With DFT (PBE), we obtain for substitutional vanadium on the Ta site in a sheet of WTaSe$_4$ (substitution level 1/6) a work function of 5.30 eV.
With EAM (force field), we obtain for Co$_2$FeTi (Fm$\bar{3}$m, cubic) an elastic Debye temperature of 394.3 K.
With r2SCAN meta-GGA, we obtain for substitutional Si on the C site (site 3 of 3) in Ti$_4$Hf$_2$C$_3$N$_3$ (P1, triclinic) (substitution level 1/6) a lattice constant a of 3.167 Å, a lattice constant b of 5.491 Å, a lattice constant c of 8.272 Å, a mean distance from the doped site to its 6 nearest neighbours of 2.341 Å and a change in volume per atom of 4.647 %.
With DFT-LDA, we obtain for the (100) surface of Fe$_5$Mn (P2/m, monoclinic) (9.6-Å-thick slab) (remark: doubtful) a density of states within about 0.2 eV of the Fermi level of 1.261 states/eV per atom, a spin polarisation near the Fermi level of 7.98 % and a largest spin moment on one atom of 2.496 μB.
With DFT-LDA, we obtain for W substituting for Mo (site 1 of 2) in TiMo3S8 (P-6m2) (1 in 12) a calculated gap between filled and empty levels of 0.000 eV.
Calculations on HfLa$_2$BaO$_6$ (P2$_1$/c, monoclinic) with DFT (PBEsol) yield a calculated band gap of 3.67 eV.
Calculations on the (11$\bar{2}$0) surface of sodium bismuth disulfide (R$\bar{3}$m, rhombohedral) (12.2-Å-thick slab) with r2SCAN meta-GGA yield a mean distance to the nearest neighbour of 2.655 Å, a distance between the film's outermost nuclei of 10.12 Å and a shortest distance between two atoms of 2.570 Å.
With DFT (PBEsol), we obtain for Ga$_2$ZnLi$_3$Na$_3$ (Cm, monoclinic) a density of 2.491 g/cm³, a mean distance to the nearest neighbour of 2.733 Å, a lattice constant a of 8.585 Å, a lattice constant b of 4.996 Å, a lattice constant c of 9.660 Å and a β of the conventional cell of 108.6 °.
Calculations on In5GaAl4As2Sb8 (C2) with PET-OMAD-S (machine-learned potential) yield a bulk modulus of 47 GPa.
Calculations on the (0001) surface of FeCo2 (P-3m1) (12.1 Å film) with PBE+D2 yield a net magnetic moment of 1.95 μB per atom.
Calculations on the (010) surface of lanthanum yttriate (P2$_1$/m, monoclinic) (5.6-Å-thick slab) with DFT-LDA yield a mean distance to the nearest neighbour of 2.186 Å, a distance between the film's outermost nuclei of 4.110 Å and a shortest distance between two atoms of 2.110 Å.
With DFT (PBE), we obtain for Zr$_5$CN$_4$ (I4/mmm, tetragonal) a formation energy of -1.61 eV per atom.
With optB88-vdW, we obtain for SnGeSe$_4$ (P2/m, monoclinic) a volume of 25.0 Å³ per atom.
With PBE+D3(BJ), we obtain for 3R-indium(II) selenide a volume of 29.3 Å³ per atom.
Calculations on Ge substituting for Si (next to 6 Ni, 1 Pt and 6 Si) in PtNi3Si4 (R3) (25% Ge) with DFT (PBE) yield a density of states within about 0.4 eV of the Fermi level of 0.389 states/eV per atom.
With MACE-MPA-0 (machine-learned potential), we obtain for the (010) surface of lead zirconate titanate 50/50 (Amm2, orthorhombic) (16.1-Å-thick slab) a surface energy of 0.63 J/m².
Calculations on SnSb$_2$Te$_4$ (R$\bar{3}$m, rhombohedral) with rev-vdW-DF2 yield a lattice constant a of 4.367 Å and a lattice constant c of 41.44 Å. As measured, SnSb2Te4 (R-3m) has a = 4.31, c = 41.7 Å (hR7, electron diffraction).
Calculations on the (110) surface of VTaC$_2$ (P4/mmm, tetragonal) (6.5-Å-thick slab) with DFT (PBE) yield a density of states within about 0.2 eV of the Fermi level of 0.657 states/eV per atom.
With DFT-LDA, we obtain for a neutral Ga-on-As antisite (site 3 of 3) in Ga6PAs3Sb2 (P1) (24-atom cell, from the pure elements) (remark: doubtful: it includes the strain energy of another functional's geometry) a formation energy of 1.23 eV.
Calculations on the (010) surface of orthorhombic magnesium silicon nitride (Pna2$_1$, orthorhombic) (6.5-Å-thick slab) with DFT (PBE) yield an electron affinity of 2.76 eV.
Calculations on MgP$_2$SnS$_6$ (C2, monoclinic) with rev-vdW-DF2 yield a mean electron effective mass of 0.88 electron masses.
Calculations on Zn$_2$SeTe (R3m, rhombohedral) with HSE06@PBE yield a calculated smallest direct gap of 1.258 eV. Experiment gives ZnSe0.5Te0.5 (alloy, F-43m) a band gap of 2.3 eV.
Calculations on the (101) surface of rutile titanium(IV) oxide (P4$_2$/mnm, tetragonal) (10.0-Å-thick slab) with PET-MAD-S 1.6 (machine-learned potential) yield a surface energy of 1.19 J/m². Experiment gives TiO2 (rutile, P42/mnm) a mean surface energy of 2.2 J/m² (calorimetry).
Calculations on the (111) surface of tellurium (Pm$\bar{3}$m, cubic) (14.5-Å-thick slab) with r2SCAN meta-GGA yield a work function of 4.80 eV. Measurements on Te (P3121) find a work function of 4.8 eV (approximate value).
With DFT (PBEsol), we obtain for the (110) surface of MnFe2Co (P4mm) (3.9 Å film) a mean distance to the nearest neighbour of 2.355 Å, a distance between the film's outermost nuclei of 2.567 Å and a shortest distance between two atoms of 2.321 Å.
With DFT (PBE), we obtain for the (010) surface of HfZrO4 (P21/m) (3.6 Å film) an electron affinity of 2.50 eV.
Calculations on the (110) surface of Cu (Fm-3m) (8.8 Å film) with DFT (PBEsol) yield a work function of 4.46 eV. In experiments on the (110) surface of Cu (Fm-3m), the work function is 4.7 eV (fcc, (110) face).
With PBE+D3(BJ), we obtain for the (11-20) surface of Sn2GeSi (R3m) (8.4 Å film, hydrogen-capped) an electron affinity of 3.68 eV.
With DFT (PBE), we obtain for the (100) surface of AlNaGe (P4/nmm, tetragonal) (8.4-Å-thick slab) a surface energy of 0.55 J/m².
Calculations on the (001) surface of θ-aluminum(III) oxide (C2/m, monoclinic) (22.0-Å-thick slab) with HSE06@PBE yield an electron affinity of 3.29 eV. In the lab, Al2O3 (amorphous) shows an electron affinity of 3 eV.
With r2SCAN meta-GGA, we obtain for In substituting for Ca in CaMnF4 (I4/mcm) (1 in 4) a net spin moment of the cell of 19 μB and a largest spin moment on one atom of 4.197 μB.
Calculations on Y3InAl4O12 (R3) with MACE-MPA-0 (machine-learned potential) yield a volume of 11.5 Å³ per atom.